* reaction Rh(acac)3* → Rh(CH3C(O)CHC(CH2)O)(acac)2* + H* on Rh(111) precovered with 5.1 H per nm², 1.57 nm² cell, acac: acetylacetonate: optB88-vdW//rev-vdW-DF2 (remark: the same calculation in rev-vdW-DF2 missed its lab check on clean surfaces' barriers; any barrier to entering the layer is left out) apparent activation energy relative to the gas-phase reactant -1.88 eV
* α-cristobalite SiO2(101) with 4.9 single silanols per nm², after adsorbing 2.5 HF per nm², 1.63 nm² cell: rev-vdW-DF2//r²SCAN+rVV10 modification-induced vacuum level shift, measured against the potential deep inside the slab 0.51 eV
* gas-phase negative ion formation via e⁻ + TeO2F2 → TeOF2⁻ + O: PBE0-D3(BJ)//ωB97X-D3(BJ) (remark: not checked against measurements) thermochemical reaction threshold ΔE(0 K) -0.38 eV
* Ge-substituted rutile TiO2 (2 Ge_Ti per 8-f.u. cell), single SQS, zero stress, space group P1, ideal rutile axes with a ≤ b: GGA-PBEsol (remark: the same calculation in PBEsol on the r2SCAN+rVV10 structure missed its lab check) ε∞,aa 6.49, high-frequency dielectric constant along b 6.49, optical dielectric constant along the c axis 7.65